Relaxed structures from a DFT study of these cases:
- W on Ga's site with added H near the interface of amorphous SiO2 on β-Ga2O3(-201)
- W on Ga's site near the interface of amorphous SiO2 on β-Ga2O3(-201)

They can include metastable forms and reference structures, such as a clean host or a free molecule. Learned potentials proposed many of the starting structures, and made any amorphous part.

A periodic cell (Ga59HO156Si33W, charge +4), relaxed in r2SCAN:
250
Lattice="10.5862 0 0 0.3246 10.5813 0 0 0 27.0751" pbc="T T T"
Ga 8 0.585 0.334
Ga 4.101 6.793 0.265
Ga 10.271 2.88 0.589
Ga 1.764 4.75 0.663
O 9.774 1.107 0.846
O 3.507 5.155 0.893
O 5.813 7.149 0.893
O 8.056 9.387 0.876
O 8.995 6.541 1.054
O 2.065 0.342 1.22
O 1.403 3.043 1.175
Ga 6.376 8.822 1.207
O 10.773 8.881 1.256
O 6.967 1.614 1.423
O 3.043 7.974 1.37
O 4.119 2.376 1.473
O 6.306 4.477 1.469
O 5.146 10.092 1.5
O 9.098 3.829 1.596
O 0.861 5.927 1.74
Ga 4.564 4.08 2.203
Ga 9.035 8.435 2.224
Ga 0.145 0.075 2.252
Ga 5.322 1.2 2.292
Ga 7.452 3.224 2.273
Ga 6.585 6.11 2.326
Ga 2.476 2.08 2.392
Ga 1.48 7.54 2.387
Ga 3.515 9.601 2.351
Ga 9.706 5.434 2.508
O 7.194 7.991 2.957
O 0.792 1.49 3.348
O 1.701 9.298 3.317
O 9.522 10.03 3.267
O 3.486 0.726 3.439
O 5.795 2.87 3.446
O 2.998 3.646 3.441
O 5.098 5.668 3.42
O 10.041 7.277 3.406
O 7.973 5.323 3.457
O 6.329 0.132 3.666
O 8.504 2.299 3.711
O 4.487 8.564 3.691
O 10.674 4.402 3.822
O 2.28 6.563 3.837
Ga 8.024 0.597 4.112
Ga 10.228 2.667 4.167
Ga 1.839 4.814 4.174
Ga 4.028 6.877 4.206
Ga 6.17 9.046 4.173
Ga 5.609 3.058 5.229
Ga 9.958 7.279 5.228
Ga 1.539 9.4 5.177
Ga 3.403 0.928 5.253
Ga 7.8 5.179 5.264
O 5.061 1.418 5.904
O 7.268 3.551 5.946
O 1.003 7.78 5.929
O 3.182 9.854 5.878
O 0.069 0.004 6.039
O 7.882 0.678 6.049
O 9.439 5.67 6.004
O 6.023 9.148 6.043
O 2.261 2.106 6.111
O 10.091 2.777 6.089
O 4.465 4.218 6.099
O 1.697 4.89 6.09
O 6.62 6.357 6.072
O 3.868 7.026 6.093
O 8.787 8.437 6.089
Ga 10.553 4.481 7.048
Ga 5.058 5.761 7.043
Ga 2.123 6.638 7.021
Ga 7.183 7.914 7.03
Ga 4.229 8.8 7.048
Ga 9.408 10.038 6.996
Ga 6.089 0.337 7.052
Ga 0.706 1.521 7.072
Ga 8.318 2.406 7.054
Ga 2.912 3.636 7.069
O 9.489 1.184 8.12
O 3.296 5.403 8.098
O 5.463 7.553 8.072
O 7.597 9.633 8.077
O 4.871 10.321 8.137
O 6.782 1.819 8.2
O 1.102 3.292 8.176
O 8.988 3.904 8.223
O 0.585 6.016 8.157
O 2.718 8.161 8.154
O 10.375 8.983 8.325
O 1.674 0.483 8.387
O 3.888 2.624 8.417
O 6.049 4.739 8.4
O 8.174 6.856 8.408
Ga 9.938 7.255 8.474
Ga 7.77 5.107 8.751
Ga 1.519 9.362 8.832
Ga 3.375 0.932 8.937
Ga 5.594 3.026 8.915
Ga 5.124 7.726 9.836
Ga 3.088 5.531 9.905
Ga 7.402 9.925 9.851
Ga 9.311 1.364 9.952
Ga 0.925 3.418 10.016
O 4.753 6.058 10.512
O 6.912 8.079 10.525
O 9.105 10.256 10.481
O 9.701 7.18 10.591
O 0.363 1.805 10.659
O 2.56 3.948 10.674
O 1.99 6.797 10.723
O 4.161 8.961 10.693
O 1.26 9.409 10.703
O 5.955 0.344 10.82
O 3.141 1.189 10.79
O 5.556 3.255 10.808
O 7.635 5.32 10.824
O 8.162 2.375 11.088
O 10.304 4.572 11.069
W 8.14 7.055 11.46
Ga 5.604 4.9 11.713
Ga 0.66 6.074 11.746
Ga 2.642 8.419 11.684
Ga 10.259 9.372 11.698
Ga 1.492 0.792 11.937
Ga 6.472 1.824 11.906
Ga 4.62 10.536 11.907
Ga 3.562 2.828 12.004
Ga 8.78 3.863 12.014
O 8.573 8.656 12.411
O 6.212 6.524 12.719
O 2.917 10.028 12.676
O 10.41 0.224 12.761
O 4.822 1.626 12.766
O 0.555 7.828 12.829
O 4.208 4.448 12.875
O 1.984 2.322 12.982
O 8.771 6.168 13.039
O 3.5 7.3 12.988
O 1.462 5.122 13.094
O 5.663 9.44 13.141
O 7.074 3.819 13.187
O 7.526 0.72 13.343
O 9.728 3.008 13.437
H 6.557 6.049 13.489
Ga 7.401 9.56 13.625
Ga 9.237 1.255 13.668
Ga 3.116 5.678 13.727
Ga 0.894 3.508 13.838
Ga 5.046 7.883 13.758
Si 0.586 7.893 14.492
Si 8.414 6.717 14.631
O 7.407 7.978 14.6
Si 7.014 3.908 14.871
O 0.882 9.403 14.938
O 1.685 6.853 15.051
O 7.748 5.356 15.218
O 9.82 7.268 15.159
O 4.807 7.268 15.4
O 9.339 0.544 15.525
O 7.712 2.571 15.492
O 5.519 3.995 15.487
O 0.743 4.217 15.505
O 3.167 5.173 15.673
Si 1.522 5.514 16.024
Si 0.578 10.466 16.125
O 1.209 1.174 16.275
O 3.257 2.803 16.384
Si 4.21 4.093 16.441
Si 8.117 1.315 16.453
O 6.918 0.319 16.84
Si 4.848 8.042 16.809
O 3.901 9.378 16.849
O 6.388 8.482 17.119
Si 2.166 2.043 17.319
O 0.975 6.006 17.412
O 0.484 9.594 17.443
O 8.973 1.736 17.715
O 4.508 4.561 17.947
O 4.251 7.112 17.989
Si 6.781 9.778 18.006
O 3.086 1.094 18.206
O 8.151 4.142 18.17
O 1.327 2.996 18.312
Si 3.827 10.139 18.31
O 9.157 6.433 18.711
Si 4.892 5.899 18.849
O 6.492 6.117 18.773
Si 10.774 6.303 18.821
O 5.393 10.131 18.805
Si 8.503 2.744 18.905
Si 0.983 9.256 18.982
O 8.036 9.518 18.98
Si 7.918 5.459 19.11
O 2.575 9.498 19.129
O 0.751 7.708 19.321
O 7.12 2.183 19.525
Si 0.683 3.462 19.759
O 0.582 5.077 19.769
O 10.532 10.158 19.839
O 9.778 2.834 19.876
O 4.315 5.905 20.344
Si 8.993 9.796 20.286
O 7.896 4.948 20.631
Si 6.906 1.567 21.035
O 1.524 3.034 21.035
O 8.019 0.414 21.115
O 5.411 0.985 21.186
O 9.128 8.536 21.284
O 3.282 10.344 21.724
Si 7.294 4.349 22.031
Si 4.392 5.605 21.97
O 7.324 2.732 22.061
Si 4.145 0.825 22.19
O 5.736 4.732 22.168
O 3.547 2.292 22.411
Si 2.348 3.349 22.401
O 3.031 4.812 22.36
O 0.894 8.813 22.523
Si 9.84 8.65 22.754
Si 2.163 9.806 22.835
O 4.522 6.902 22.935
O 8.272 4.922 23.165
O 1.181 0.592 23.366
O 9.268 9.998 23.468
O 4.72 0.353 23.621
O 9.345 7.34 23.564
O 1.376 3.14 23.709
O 3.085 9.198 24.012
Si 8.272 6.233 24.113
O 6.743 6.679 24.228
Si 0.855 1.764 24.399
Si 5.213 7.144 24.418
O 9.858 1.621 24.726
Si 4.419 9.884 24.661
Si 8.966 0.237 24.857
O 5.457 8.694 24.889
O 7.637 0.685 25.636
O 8.709 5.813 25.6
O 4.275 6.51 25.566
O 1.557 1.504 25.866
O 9.922 9.704 25.892
O 3.718 0.033 26.066
O 0.263 7.225 26.316
O 1.811 9.406 26.324
Si 2.224 0.232 26.638
O 10.711 4.63 26.706
Si 9.792 6.047 26.736
Si 0.381 8.79 26.662

A periodic cell (Ga59HO156Si33W, charge +4), relaxed in r2SCAN:
250
Lattice="10.5862 0 0 0.3246 10.5813 0 0 0 27.0751" pbc="T T T"
Ga 8.018 0.598 0.336
Ga 4.111 6.806 0.265
Ga 10.295 2.89 0.58
Ga 1.782 4.764 0.657
O 9.793 1.118 0.841
O 3.523 5.169 0.899
O 5.829 7.167 0.875
O 8.078 9.401 0.878
O 9.008 6.553 1.048
O 2.083 0.355 1.214
O 1.422 3.059 1.176
Ga 6.394 8.839 1.194
O 10.789 8.892 1.251
O 6.986 1.634 1.417
O 3.058 7.989 1.368
O 4.138 2.391 1.468
O 6.321 4.49 1.451
O 5.166 10.111 1.488
O 9.119 3.844 1.577
O 0.875 5.949 1.723
Ga 0.166 0.089 2.246
Ga 4.585 4.094 2.197
Ga 9.053 8.451 2.23
Ga 5.345 1.218 2.286
Ga 7.475 3.246 2.262
Ga 6.605 6.125 2.3
Ga 3.534 9.619 2.342
Ga 2.497 2.097 2.389
Ga 1.488 7.559 2.384
Ga 9.729 5.449 2.496
O 7.21 8.005 2.946
O 0.82 1.498 3.345
O 1.723 9.317 3.313
O 9.545 10.05 3.262
O 3.513 0.744 3.436
O 5.818 2.892 3.438
O 3.021 3.658 3.444
O 7.992 5.33 3.424
O 5.121 5.687 3.406
O 10.063 7.293 3.405
O 6.354 0.154 3.66
O 8.529 2.318 3.701
O 4.507 8.587 3.682
O 10.698 4.41 3.801
O 2.296 6.575 3.824
Ga 8.05 0.617 4.112
Ga 10.255 2.677 4.158
Ga 1.857 4.828 4.166
Ga 4.043 6.897 4.18
Ga 6.194 9.066 4.159
Ga 3.435 0.956 5.249
Ga 5.637 3.089 5.219
Ga 7.831 5.202 5.227
Ga 9.976 7.317 5.236
Ga 1.565 9.428 5.171
O 5.089 1.453 5.907
O 7.297 3.584 5.934
O 1.031 7.808 5.919
O 3.208 9.883 5.876
O 7.917 0.72 6.047
O 9.468 5.688 5.971
O 6.657 6.392 6.035
O 8.796 8.521 6.009
O 6.042 9.188 6.028
O 0.104 0.021 6.059
O 2.305 2.126 6.13
O 10.14 2.78 6.075
O 4.484 4.243 6.088
O 1.708 4.909 6.081
O 3.878 7.052 6.069
Ga 6.125 0.38 7.047
Ga 8.364 2.421 7.031
Ga 10.588 4.506 7.032
Ga 5.078 5.805 6.995
Ga 2.131 6.667 7.006
Ga 7.232 7.964 6.983
Ga 4.262 8.83 7.027
Ga 9.441 10.052 7.009
Ga 0.744 1.54 7.083
Ga 2.94 3.663 7.075
O 5.49 7.58 8.024
O 9.518 1.197 8.138
O 9.037 3.924 8.145
O 3.289 5.417 8.071
O 7.632 9.693 8.057
O 6.814 1.872 8.206
O 1.135 3.302 8.187
O 0.613 6.038 8.174
O 2.763 8.173 8.166
O 4.915 10.348 8.15
O 6.084 4.807 8.335
O 8.24 6.926 8.301
O 10.417 8.98 8.338
O 1.724 0.5 8.393
O 3.933 2.666 8.459
Ga 7.834 5.182 8.523
Ga 9.988 7.263 8.67
Ga 1.559 9.383 8.836
Ga 5.642 3.108 8.894
Ga 3.42 0.962 8.956
Ga 5.1 7.763 9.77
Ga 7.387 9.986 9.833
Ga 2.972 5.568 9.856
Ga 9.332 1.338 9.977
Ga 0.949 3.382 10.031
O 4.647 6.102 10.429
O 6.938 8.12 10.386
O 9.104 10.225 10.491
H 7.011 4.515 10.634
O 7.764 5.218 10.579
O 9.623 7.09 10.637
O 0.398 1.759 10.66
O 2.589 3.949 10.682
O 4.185 8.989 10.688
O 1.292 9.408 10.717
O 3.145 1.198 10.813
O 5.827 3.522 10.799
O 1.934 6.804 10.774
O 5.99 0.425 10.857
O 8.235 2.356 11.148
O 10.351 4.493 11.101
W 7.947 7.055 11.518
Ga 2.7 8.401 11.706
Ga 10.259 9.304 11.67
Ga 5.297 5.051 11.795
Ga 0.548 6.085 11.762
Ga 1.474 0.729 11.935
Ga 4.65 10.559 11.913
Ga 6.514 1.946 11.972
Ga 3.449 2.822 12.081
Ga 8.86 3.84 12.102
O 6.349 6.505 12.402
O 8.519 8.591 12.403
O 4.822 1.71 12.727
O 2.943 10.017 12.689
O 10.39 0.159 12.756
O 0.515 7.832 12.842
O 1.926 2.279 13.026
O 4.084 4.445 12.983
O 8.814 6.018 12.989
O 3.642 7.244 12.955
O 1.41 5.133 13.115
O 5.649 9.414 13.146
O 7.091 3.66 13.214
O 7.531 0.684 13.396
O 9.741 2.951 13.521
Ga 7.374 9.547 13.637
Ga 9.253 1.195 13.698
Ga 3.016 5.766 13.822
Ga 5.232 7.766 13.78
Ga 0.884 3.512 13.883
Si 8.338 6.579 14.535
O 7.263 7.825 14.471
Si 0.49 7.878 14.501
Si 6.972 3.838 14.876
O 0.831 9.371 14.97
O 1.597 6.829 15.062
O 9.681 7.284 15.095
O 7.748 5.251 15.224
O 4.715 7.234 15.4
O 5.469 3.969 15.482
O 9.32 0.51 15.564
O 7.644 2.518 15.559
O 0.702 4.201 15.555
O 3.108 5.179 15.739
Si 1.465 5.501 16.078
Si 0.548 10.427 16.168
O 1.19 1.125 16.323
O 3.214 2.786 16.379
Si 8.088 1.272 16.491
Si 4.173 4.073 16.451
Si 4.795 8.002 16.81
O 6.901 0.258 16.865
O 3.853 9.34 16.871
O 6.346 8.44 17.086
Si 2.156 2.011 17.341
O 0.907 6.034 17.441
O 0.449 9.538 17.474
O 8.95 1.692 17.752
O 4.485 4.522 17.962
O 4.222 7.073 18.004
Si 6.751 9.71 18.012
O 3.108 1.077 18.211
O 8.183 4.133 18.195
O 1.323 2.967 18.337
Si 3.803 10.108 18.328
O 6.473 6.08 18.77
O 9.128 6.44 18.779
O 5.368 10.058 18.822
Si 8.501 2.726 18.927
Si 4.874 5.862 18.859
Si 10.741 6.298 18.876
Si 0.95 9.236 19.019
O 8.002 9.442 18.988
Si 7.899 5.438 19.135
O 2.538 9.503 19.153
O 0.74 7.69 19.389
O 7.103 2.193 19.538
Si 0.675 3.437 19.781
O 0.564 5.051 19.787
O 9.774 2.801 19.904
O 10.485 10.141 19.855
Si 8.946 9.759 20.295
O 4.312 5.872 20.36
O 7.857 4.922 20.654
Si 6.868 1.56 21.034
O 7.947 0.374 21.107
O 1.528 3.016 21.051
O 5.357 1.015 21.159
O 9.1 8.511 21.302
O 3.248 10.359 21.724
Si 4.381 5.589 21.989
O 7.305 2.703 22.08
Si 7.271 4.322 22.058
Si 4.12 0.827 22.191
O 5.713 4.702 22.207
Si 2.331 3.347 22.427
O 3.012 4.81 22.379
O 3.526 2.286 22.474
O 0.875 8.814 22.53
Si 9.822 8.64 22.765
Si 2.142 9.808 22.842
O 4.521 6.895 22.94
O 8.256 4.903 23.183
O 1.163 0.588 23.388
O 9.245 9.992 23.47
O 4.736 0.317 23.591
O 9.338 7.327 23.576
O 1.342 3.147 23.72
O 3.079 9.193 24.003
Si 8.266 6.219 24.125
O 6.74 6.675 24.242
Si 0.829 1.768 24.409
Si 5.207 7.136 24.427
O 9.831 1.626 24.722
Si 4.415 9.879 24.651
Si 8.95 0.235 24.856
O 5.441 8.685 24.908
O 7.624 0.674 25.642
O 8.712 5.801 25.608
O 4.267 6.497 25.568
O 1.531 1.517 25.877
O 9.932 9.715 25.887
O 3.711 0.061 26.038
O 0.265 7.237 26.302
O 1.82 9.415 26.321
Si 2.224 0.246 26.632
O 0.149 4.641 26.696
Si 9.804 6.053 26.733
Si 0.389 8.799 26.657

A periodic cell (Ga59HO156Si33W, charge +3, net moment 1 μB), relaxed in r2SCAN:
250
Lattice="10.5862 0 0 0.3246 10.5813 0 0 0 27.0751" pbc="T T T"
Ga 4.109 6.787 0.284
Ga 8.011 0.564 0.356
Ga 10.279 2.864 0.611
Ga 1.772 4.734 0.675
O 9.789 1.086 0.851
O 3.521 5.136 0.883
O 5.828 7.132 0.899
O 8.071 9.365 0.889
O 8.997 6.52 1.063
O 2.075 0.318 1.228
O 1.421 3.02 1.166
Ga 6.393 8.802 1.243
O 10.782 8.861 1.264
O 6.972 1.6 1.428
O 3.05 7.959 1.38
O 4.129 2.357 1.482
O 6.315 4.453 1.471
O 5.158 10.073 1.508
O 9.103 3.819 1.597
O 0.86 5.923 1.725
Ga 4.574 4.061 2.213
Ga 9.052 8.414 2.248
Ga 0.161 0.054 2.265
Ga 5.333 1.18 2.31
Ga 7.463 3.207 2.291
Ga 6.6 6.084 2.332
Ga 2.486 2.065 2.404
Ga 1.49 7.518 2.408
Ga 3.532 9.578 2.372
Ga 9.717 5.42 2.527
O 7.211 7.964 2.963
O 0.806 1.475 3.348
O 1.718 9.276 3.327
O 9.539 10.013 3.27
O 3.502 0.705 3.445
O 3.007 3.631 3.445
O 5.106 5.646 3.417
O 10.058 7.253 3.425
O 5.806 2.846 3.454
O 7.981 5.289 3.464
O 6.353 0.097 3.663
O 8.527 2.269 3.7
O 4.514 8.53 3.691
O 10.704 4.371 3.805
O 2.304 6.526 3.827
Ga 8.043 0.574 4.132
Ga 10.243 2.647 4.187
Ga 1.855 4.79 4.213
Ga 4.044 6.848 4.228
Ga 6.196 9.015 4.194
Ga 5.622 3.037 5.242
Ga 1.558 9.369 5.193
Ga 3.418 0.904 5.263
Ga 7.816 5.151 5.282
Ga 9.975 7.258 5.267
O 5.081 1.388 5.898
O 7.286 3.514 5.937
O 1.037 7.745 5.922
O 3.208 9.824 5.874
O 7.904 0.662 6.049
O 9.464 5.63 5.984
O 8.778 8.437 6.04
O 6.039 9.114 6.049
O 0.409 10.555 6.039
O 2.277 2.087 6.102
O 10.109 2.759 6.093
O 4.475 4.197 6.103
O 1.704 4.878 6.116
O 6.636 6.336 6.068
O 3.876 6.991 6.102
Ga 6.114 0.308 7.036
Ga 4.257 8.765 7.042
Ga 9.429 9.99 7.012
Ga 0.723 1.495 7.073
Ga 8.335 2.385 7.067
Ga 2.926 3.61 7.088
Ga 10.55 4.481 7.087
Ga 5.084 5.732 7.063
Ga 2.12 6.619 7.07
Ga 7.23 7.872 7.051
O 7.628 9.62 8.044
O 9.518 1.156 8.107
O 3.319 5.372 8.114
O 5.477 7.514 8.061
O 4.906 10.287 8.141
O 6.798 1.778 8.22
O 1.132 3.257 8.156
O 8.996 3.878 8.22
O 0.581 6.008 8.202
O 2.752 8.14 8.163
O 10.413 8.918 8.318
O 1.71 0.447 8.376
O 3.92 2.584 8.418
O 6.098 4.696 8.393
O 8.212 6.819 8.425
Ga 9.958 7.224 8.775
Ga 7.805 5.082 8.851
Ga 1.542 9.335 8.853
Ga 3.408 0.892 8.958
Ga 5.619 3.004 8.952
Ga 5.068 7.711 9.81
Ga 7.377 10.008 9.798
Ga 9.329 1.318 9.943
Ga 3.169 5.481 9.935
Ga 0.973 3.35 9.99
O 6.87 8.187 10.401
O 9.095 10.224 10.423
O 4.821 6.024 10.515
O 0.386 1.748 10.627
O 2.588 3.907 10.662
O 2.074 6.786 10.722
O 9.762 7.218 10.745
O 4.15 8.968 10.678
O 1.28 9.362 10.722
O 5.934 0.366 10.827
O 3.143 1.16 10.8
O 5.554 3.254 10.839
O 10.341 4.497 10.95
O 7.708 5.223 10.864
O 8.157 2.323 11.054
Ga 0.622 6.06 11.534
W 7.847 7.13 11.495
Ga 10.215 9.244 11.634
Ga 2.692 8.402 11.725
Ga 5.686 4.888 11.832
Ga 1.465 0.744 11.93
Ga 6.45 1.835 11.922
Ga 8.771 3.861 11.873
Ga 4.613 10.517 11.948
Ga 3.559 2.81 12.008
O 8.536 8.698 12.413
O 6.357 6.544 12.601
O 10.364 0.166 12.696
O 2.902 10.019 12.7
O 4.8 1.613 12.795
O 4.173 4.449 12.869
O 0.452 7.82 12.934
O 1.94 2.325 12.951
O 1.386 5.192 13.01
O 3.596 7.296 13.009
H 9.771 6.782 13.091
O 5.638 9.393 13.138
O 7.023 3.826 13.174
O 8.931 6.238 13.151
O 9.685 3.027 13.343
O 7.491 0.769 13.355
Ga 9.233 1.256 13.57
Ga 7.373 9.599 13.578
Ga 0.844 3.556 13.737
Ga 3.06 5.696 13.656
Ga 5.26 7.721 13.764
Si 0.519 7.964 14.577
O 7.294 7.997 14.595
Si 8.322 6.762 14.709
Si 6.966 3.957 14.843
O 0.887 9.47 14.971
O 1.593 6.886 15.092
O 7.731 5.369 15.252
O 9.704 7.415 15.251
O 0.687 4.232 15.425
O 4.792 7.253 15.43
O 9.325 0.61 15.49
O 7.656 2.624 15.491
O 5.473 4.045 15.469
O 3.103 5.195 15.628
Si 1.463 5.51 15.989
Si 0.542 10.543 16.13
O 1.185 1.232 16.302
Si 8.091 1.363 16.411
O 3.231 2.851 16.401
Si 4.167 4.154 16.412
O 6.916 0.344 16.828
Si 4.834 8.072 16.8
O 3.898 9.42 16.831
O 6.377 8.508 17.125
Si 2.151 2.087 17.336
O 0.916 5.935 17.405
O 0.423 9.669 17.449
O 8.945 1.772 17.686
O 4.46 4.636 17.919
O 4.231 7.19 18.024
Si 6.771 9.813 17.995
O 3.073 1.131 18.215
O 8.098 4.162 18.178
O 1.315 3.033 18.34
Si 3.815 10.172 18.291
O 9.121 6.45 18.71
Si 4.855 5.948 18.846
O 6.459 6.147 18.79
Si 10.739 6.309 18.801
O 5.381 10.173 18.793
Si 8.469 2.757 18.887
Si 0.961 9.284 18.957
O 8.019 9.55 18.986
Si 7.881 5.48 19.114
O 2.553 9.528 19.1
O 0.733 7.725 19.253
O 7.1 2.174 19.523
Si 0.642 3.496 19.77
O 0.536 5.111 19.792
O 9.74 2.856 19.863
O 10.527 10.16 19.861
O 4.285 5.915 20.347
Si 8.982 9.806 20.29
O 7.871 4.973 20.639
Si 6.9 1.566 21.035
O 8.024 0.426 21.131
O 1.452 3.068 21.066
O 5.416 0.96 21.201
O 9.111 8.541 21.287
O 3.28 10.328 21.718
Si 7.276 4.357 22.031
Si 4.374 5.61 21.968
O 7.306 2.74 22.055
Si 4.127 0.829 22.177
O 5.716 4.734 22.169
O 3.528 2.304 22.328
Si 2.328 3.357 22.4
O 3.014 4.819 22.37
O 0.886 8.803 22.525
Si 9.829 8.646 22.756
Si 2.156 9.798 22.829
O 4.516 6.904 22.933
O 8.259 4.916 23.169
O 1.177 0.592 23.344
O 9.267 9.993 23.479
O 4.661 0.412 23.64
O 9.332 7.333 23.562
O 1.4 3.126 23.735
O 3.076 9.2 24.012
Si 8.269 6.222 24.123
O 6.738 6.66 24.244
Si 0.87 1.744 24.408
Si 5.214 7.156 24.412
O 9.875 1.605 24.741
Si 4.413 9.889 24.655
O 5.484 8.718 24.812
Si 8.977 0.223 24.874
O 8.717 5.799 25.604
O 4.274 6.559 25.573
O 7.652 0.673 25.654
O 1.587 1.463 25.859
O 9.936 9.684 25.895
O 4.057 10.567 26.088
O 0.261 7.206 26.317
O 1.819 9.376 26.332
Si 2.237 0.196 26.654
O 10.718 4.609 26.71
Si 0.387 8.766 26.675
Si 9.797 6.025 26.751
